formula, symmetry, case, method, remark, result
CuAl2, "I4/mcm, No. 140", "freestanding 3.11 nm thick membrane with (110) surface orientation, made, 29 atomic layers, both faces Al-terminated and cut 1.35 Å above the next Al layer, with 4.9 N atoms/nm² adsorbed in an ordered layer on the top face, 300 K, current along [1-1-1]", PBEsol on rescaled r2SCAN geometries, not checked against measurements, ballistic conductance per unit width at E − E_F = -0.2 eV 24.5 G₀/nm; ballistic conductance per unit width at E − E_F = -0.1 eV 23.5 G₀/nm; ballistic conductance per unit width at E − E_F = +0.1 eV 24.2 G₀/nm; ballistic conductance per unit width at E − E_F = +0.2 eV 24.6 G₀/nm
W, "Im-3m, No. 229", "Cr solute substituting for W at the 71° mixed dislocation with Burgers vector 1/2⟨111⟩, Burgers vector 1/2⟨111⟩, line along ⟨111⟩, glide plane (110), one defect per 8.2 Å of line", RPBE on PBEsol geometries, the same calculation in r2SCAN missed its lab check, binding energy to the dislocation (positive = attractive) 0.85 eV